First-principles data

r2SCAN+rVV10 run on metaboric acid (Iba2) finished: mass density = 2.69 g/cm3, cohesive energy Ec = 5.59 eV per atom [observed: HBO2 (cubic, P-43n): density = 2.486 g/cm³ (298 K)]
r2SCAN meta-GGA run on InN5Zr3 (Pbam) finished: total magnetic moment per atom = 0.00 Bohr magnetons per atom
r2SCAN meta-GGA run on BiNi2V (P63/mmc) finished: bulk modulus = 127 GPa
r2SCAN meta-GGA run on CuIn3Si2 (C2/m) finished: formation energy per atom = 0.01 eV per atom